Simulation summary

Within PBEsol on r2SCAN+rVV10 geometries, a shorted capacitor of tetragonal (P4mm) KNbO3 (001) between RuO2-ended SrRuO3(001) electrodes (17 cation planes thick, ending in KO, cubic perovskite SrRuO3 strained to fit the film, abrupt single-domain model) (remark: not checked against measurements; sensitive to spin; a band edge may be pinned at the Fermi level) is found to have an out-of-plane electric field in the film (negative if it opposes the polarization) of -2.6 MV/cm. (0001)-oriented wurtzite Al₀.₆₇Sc₀.₃₃N between short-circuited aluminum-terminated RhAl(001) electrodes (8-cation-layer monodomain film, minority cations ordered in zigzag chains, sharp interfaces, CsCl-structure RhAl electrodes strained to the film lattice) was studied in PBEsol on r2SCAN+rVV10 geometries (remark: not checked against measurements; the electrode is strained by up to 5.3%; a band edge may be pinned at the Fermi level), where its out-of-plane electric field in the film (negative if it opposes the polarization) equals 5.7 MV/cm. tetragonal (P4mm) PbTiO₃(001) sandwiched between SrO-terminated SrRuO₃(001) electrodes under short-circuit conditions (17 cation planes thick, ending in TiO2, cubic perovskite SrRuO3 strained to fit the film, abrupt single-domain model, with Al in place of all the outermost cations at its top interface, polarized toward the top interface, reached by spontaneous reversal from the opposite polarity) was studied in LDA on r2SCAN+rVV10 geometries (remark: not checked against measurements; sensitive to spin; carriers spilled into the film in r2SCAN+rVV10, so barriers and fields reflect a pinned band edge, not the interface), where its out-of-plane electric field in the film (negative if it opposes the polarization) equals -2.7 MV/cm. a shorted capacitor of wurtzite AlN (0001) between Pt(111) electrodes (10 cation planes thick, fcc Pt strained to fit the film, abrupt single-domain model) was studied in PBEsol on r2SCAN+rVV10 geometries (remark: not checked against measurements; an electrode reconstructed), where its out-of-plane electric field in the film (negative if it opposes the polarization) equals 0.1 MV/cm. Within LDA on r2SCAN+rVV10 geometries, the RuO₂/o-Hf₀.₅Zr₀.₅O₂/RuO₂ stack in short circuit ((001)-oriented Pca2_1 film, O-terminated (100) electrodes) (8 cation planes thick, ordered alloy, rutile RuO2 strained to fit the film, abrupt single-domain model, polarization counted from cubic fluorite) (remark: not checked against measurements; sensitive to spin; the film became distorted at an interface) is found to have an out-of-plane electric field in the film (negative if it opposes the polarization) of -8.2 MV/cm. a metal-ferroelectric-metal stack of (001)-oriented P4mm KNbO₃ and Ag(001) electrodes at zero bias (17 cation planes thick, ending in KO, fcc Ag strained to fit the film, abrupt single-domain model) was studied in LDA on r2SCAN+rVV10 geometries (remark: not checked against measurements; sensitive to the k-mesh; carriers spilled into the film in r2SCAN+rVV10, so barriers and fields reflect a pinned band edge, not the interface), where its out-of-plane electric field in the film (negative if it opposes the polarization) equals -2.0 MV/cm. Within PBEsol on r2SCAN+rVV10 geometries, a shorted capacitor of wurtzite Al0.67Sc0.33N (0001) between Nb-ended NbN(111) electrodes (8 cation planes thick, ordered alloy with zigzag chains of the rarer cation, rock-salt NbN strained to fit the film, abrupt single-domain model) (remark: not checked against measurements; the electrode is strained by up to 5.0%; a band edge may be pinned at the Fermi level) is found to have an out-of-plane electric field in the film (negative if it opposes the polarization) of -3.4 MV/cm. Within PBEsol on r2SCAN+rVV10 geometries, FE Hf₀.₅Zr₀.₅O₂(111) (Pca2_1) between (111)-oriented rhodium plates with no voltage across them (idealized single-domain stack with sharp interfaces, ordered alloy film of 8 cation planes, its in-plane lattice imposed on cubic close-packed Rh, polarization taken as the change from cubic fluorite) (remark: not checked against measurements) is found to have an out-of-plane electric field in the film (negative if it opposes the polarization) of 0.5 MV/cm. Within RPBE on r2SCAN+rVV10 geometries, tetragonal (P4mm) PbZr₀.₅Ti₀.₅O₃(001) sandwiched between SrO-terminated SrMoO₃(001) electrodes under short-circuit conditions (17 cation planes thick, ending in (Zr,Ti)O2, ordered alloy, cubic perovskite SrMoO3 strained to fit the film, abrupt single-domain model) (remark: not checked against measurements; carriers spilled into the film in r2SCAN+rVV10, so barriers and fields reflect a pinned band edge, not the interface) is found to have an out-of-plane electric field in the film (negative if it opposes the polarization) of -4.9 MV/cm. a zero-bias MIM junction of FE Hf₀.₅Zr₀.₅O₂(001) (Pca2_1) with Mo(110) on both sides (thickness 8 cation layers, ordered alloy, bcc-Mo strained to the film's in-plane lattice, single domain, abrupt interfaces, cubic fluorite as the polarization reference, top interface enriched by 1/2 H per outermost cation, polarization pointing up) was studied in LDA on r2SCAN+rVV10 geometries (remark: not checked against measurements), where its out-of-plane electric field in the film (negative if it opposes the polarization) equals 0.6 MV/cm. a ferroelectric orthorhombic (Pca2_1) ZrO₂ (001) film sandwiched between short-circuited NiO₂-terminated LaNiO₃(001) electrodes (8 cation planes thick, cubic perovskite LaNiO3 strained to fit the film, abrupt single-domain model, polarization counted from cubic fluorite) was studied in LDA on r2SCAN+rVV10 geometries (remark: not checked against measurements; the electrode is strained by up to 5.7%; an electrode reconstructed; carriers spilled into the film in r2SCAN+rVV10, so barriers and fields reflect a pinned band edge, not the interface), where its out-of-plane electric field in the film (negative if it opposes the polarization) equals -1.2 MV/cm. Within r2SCAN+rVV10, a metal-ferroelectric-metal stack of (001)-oriented P4mm PbTiO₃ and Pt(001) electrodes at zero bias (17 cation planes thick, ending in PbO, fcc Pt strained to fit the film, abrupt single-domain model, with Sr in place of all the outermost cations at its top interface, polarized toward the top interface) (remark: not checked against measurements; carriers spilled into the film in r2SCAN+rVV10, so barriers and fields reflect a pinned band edge, not the interface) is found to have an out-of-plane electric field in the film (negative if it opposes the polarization) of -4.4 MV/cm. Within r2SCAN+rVV10, a (001)-oriented polar orthorhombic Hf₀.₅Zr₀.₅O₂ film (space group Pca2_1) between two short-circuited RuAl(110) electrodes (ferroelectric: ordered alloy, 6 cation layers, single domain, electrodes: CsCl-type RuAl strained to the ferroelectric, interfaces: abrupt, polarization reference: cubic fluorite) (remark: not checked against measurements; the film is so thin that its interfaces distort its middle) is found to have an out-of-plane electric field in the film (negative if it opposes the polarization) of -0.8 MV/cm. Within PBEsol in Quantum ESPRESSO on r2SCAN+rVV10 geometries, (0001)-oriented wurtzite AlN between short-circuited titanium-terminated TiC(111) electrodes (monodomain ferroelectric 8 cation layers thick, rocksalt-structured TiC strained to be commensurate with it, sharp interfaces) (remark: not checked against measurements) is found to have an out-of-plane electric field in the film (negative if it opposes the polarization) of 4.2 MV/cm. a zero-bias MIM junction of FE HfO₂(001) (Pca2_1) with Ta(110) on both sides (8 cation monolayers, bcc tantalum epitaxially strained to the film, atomically sharp interfaces, single domain, P measured from cubic fluorite) was studied in PBEsol on r2SCAN+rVV10 geometries (remark: not checked against measurements), where its out-of-plane electric field in the film (negative if it opposes the polarization) equals 2.6 MV/cm. a metal–ferroelectric–metal stack (P4mm BaTiO₃ (001) film, RhAl (001) electrodes with Rh termination, short-circuited) (16 cation planes thick, ending in TiO2 below and BaO above, CsCl-type RhAl strained to fit the film, abrupt single-domain model, polarized toward the top interface, reached by spontaneous reversal from the opposite polarity) was studied in TASK on r2SCAN+rVV10 geometries (remark: not checked against measurements; the electrode is strained by up to 5.7%), where its out-of-plane electric field in the film (negative if it opposes the polarization) equals 0.2 MV/cm. Within r2SCAN+rVV10, a shorted capacitor of wurtzite Al0.67Sc0.33N (0001) between Al(111) electrodes (8 cation planes thick, ordered alloy with zigzag chains of the rarer cation, fcc Al strained to fit the film, abrupt single-domain model, with 1 N added for each outermost cation at its top interface, polarized away from the top interface) (remark: not checked against measurements; an electrode reconstructed) is found to have an out-of-plane electric field in the film (negative if it opposes the polarization) of -2.9 MV/cm. a metal-ferroelectric-metal stack of (001)-oriented P4mm BaTiO₃ and Rh(001) electrodes at zero bias (abrupt interfaces, fcc Rh strained to match a single-domain film of 16 cation planes, TiO₂-terminated below and BaO-terminated above, Pup state formed spontaneously from P_down) was studied in LDA on r2SCAN+rVV10 geometries (remark: not checked against measurements), where its out-of-plane electric field in the film (negative if it opposes the polarization) equals 0.8 MV/cm. a shorted capacitor of tetragonal (P4mm) PbTiO3 (001) between Co-ended CoAl(001) electrodes (17 cation planes thick, ending in PbO, CsCl-type CoAl strained to fit the film, abrupt single-domain model) was studied in LDA on r2SCAN+rVV10 geometries (remark: not checked against measurements; sensitive to spin; carriers spilled into the film in r2SCAN+rVV10, so barriers and fields reflect a pinned band edge, not the interface), where its out-of-plane electric field in the film (negative if it opposes the polarization) equals -2.2 MV/cm. the TiB₂/o-Hf₀.₅Zr₀.₅O₂/TiB₂ stack in short circuit ((001)-oriented Pca2_1 film, Ti-terminated (0001) electrodes) (ferroelectric: ordered alloy, 8 cation layers, single domain, electrodes: AlB₂-type TiB₂ strained to the ferroelectric, interfaces: abrupt, polarization reference: cubic fluorite) was studied in r2SCAN+rVV10 (remark: not checked against measurements; a band edge is near the Fermi level in r2SCAN+rVV10, so carriers may spill into the film), where its out-of-plane electric field in the film (negative if it opposes the polarization) equals -3.4 MV/cm. a shorted capacitor of wurtzite Al0.67Sc0.33N (0001) on Ti-ended TiN(111) and under Ru(0001) (8 cation planes thick, ordered alloy with zigzag chains of the rarer cation, rock-salt TiN and hcp Ru strained to fit the film, abrupt single-domain model, polarized away from the top interface) was studied in PBEsol on r2SCAN+rVV10 geometries (remark: not checked against measurements; the bottom electrode is strained by up to 5.6%), where its out-of-plane electric field in the film (negative if it opposes the polarization) equals 0.6 MV/cm. Within PBEsol on r2SCAN+rVV10 geometries, a short-circuited Mo(110)/wurtzite Al₀.₆₇Sc₀.₃₃N(0001)/Mo(110) capacitor (6 cation monolayers, alloy ordered with zigzag chains of the minor cation, misfit taken up by straining the bcc Mo, atomically abrupt interfaces, no domain walls) (remark: not checked against measurements; the film is so thin that its interfaces distort its middle) is found to have an out-of-plane electric field in the film (negative if it opposes the polarization) of 3.8 MV/cm. Within RPBE on r2SCAN+rVV10 geometries, (0001)-oriented wurtzite AlN between short-circuited nitrogen-terminated HfN(111) electrodes (monodomain ferroelectric 8 cation layers thick, rocksalt-structured HfN strained to be commensurate with it, sharp interfaces) (remark: not checked against measurements) is found to have an out-of-plane electric field in the film (negative if it opposes the polarization) of 9.0 MV/cm. Within LDA on r2SCAN+rVV10 geometries, a shorted capacitor of wurtzite GaN (0001) between Si-ended NiSi2(111) electrodes (8 cation planes thick, fluorite-type NiSi2 strained to fit the film, abrupt single-domain model) (remark: not checked against measurements; carriers spilled into the film in r2SCAN+rVV10, so barriers and fields reflect a pinned band edge, not the interface) is found to have an out-of-plane electric field in the film (negative if it opposes the polarization) of 5.4 MV/cm. Within PBEsol on r2SCAN+rVV10 geometries, a shorted capacitor of tetragonal (P4mm) PbTiO3 (001) between TiN(001) electrodes (17 cation planes thick, ending in PbO, rock-salt TiN strained to fit the film, abrupt single-domain model) (remark: not checked against measurements; the electrode is strained by up to 8.1%; carriers spilled into the film in r2SCAN+rVV10, so barriers and fields reflect a pinned band edge, not the interface) is found to have an out-of-plane electric field in the film (negative if it opposes the polarization) of 0.2 MV/cm. a shorted capacitor of monoclinic (P21/c) ZrO2 (001) between Si-ended CoSi2(001) electrodes (8 cation planes thick, clamped to the polar phase's lattice, twofold axis a along the polar phase's long axis, fluorite-type CoSi2 strained to fit the film, abrupt single-domain model) was studied in RPBE on r2SCAN+rVV10 geometries (remark: not checked against measurements), where its out-of-plane electric field in the film (magnitude) equals 0.0 MV/cm. Within r2SCAN+rVV10, a metal-ferroelectric-metal stack of (001)-oriented P4mm PbTiO₃ and Cr(001) electrodes at zero bias (TiO₂-terminated film of 17 cation planes, bcc Cr electrodes coherently strained to the film, sharp interfaces, monodomain) (remark: not checked against measurements; carriers spilled into the film in r2SCAN+rVV10, so barriers and fields reflect a pinned band edge, not the interface) is found to have an out-of-plane electric field in the film (negative if it opposes the polarization) of -1.7 MV/cm. Within RPBE on r2SCAN+rVV10 geometries, the WN/o-Hf₀.₅Zr₀.₅O₂/WN stack in short circuit ((111)-oriented Pca2_1 film, N-terminated (0001) electrodes) (ferroelectric: ordered alloy, 6 cation layers, single domain, electrodes: NiAs-type WN strained to the ferroelectric, interfaces: abrupt, polarization reference: cubic fluorite) (remark: not checked against measurements; an electrode reconstructed) is found to have an out-of-plane electric field in the film (negative if it opposes the polarization) of 3.8 MV/cm. Within TASK on r2SCAN+rVV10 geometries, a shorted capacitor of tetragonal (P4mm) BaTiO3 (001) between Pd(001) electrodes (17 cation planes thick, ending in TiO2, fcc Pd strained to fit the film, abrupt single-domain model) (remark: not checked against measurements; carriers spilled into the film in r2SCAN+rVV10, so barriers and fields reflect a pinned band edge, not the interface) is found to have an out-of-plane electric field in the film (negative if it opposes the polarization) of -2.4 MV/cm. the NbN/o-HfO₂/NbN stack in short circuit ((001)-oriented Pca2_1 film, N-terminated (111) electrodes) (single-domain slab with 8 cation planes, rock-salt-structured NbN strained to match it, abrupt contacts, P = 0 for cubic fluorite) was studied in TASK on r2SCAN+rVV10 geometries (remark: not checked against measurements; an electrode reconstructed), where its out-of-plane electric field in the film (negative if it opposes the polarization) equals 6.7 MV/cm. a shorted capacitor of polar (Pca21) ZrO2 (001) between B-ended ZrB2(0001) electrodes (8 cation planes thick, AlB2-type ZrB2 strained to fit the film, abrupt single-domain model, polarization counted from cubic fluorite) was studied in TASK on r2SCAN+rVV10 geometries (remark: not checked against measurements), where its out-of-plane electric field in the film (negative if it opposes the polarization) equals 1.0 MV/cm. a zero-bias MIM junction of FE Hf₀.₅Zr₀.₅O₂(111) (Pca2_1) with Ru(0001) on both sides (6 cation planes thick, ordered alloy, hcp Ru strained to fit the film, abrupt single-domain model, polarization counted from cubic fluorite, with Si in place of all the outermost cations at its top interface, polarized away from the top interface) was studied in LDA on r2SCAN+rVV10 geometries (remark: not checked against measurements; the film became distorted at an interface), where its out-of-plane electric field in the film (negative if it opposes the polarization) equals 1.9 MV/cm.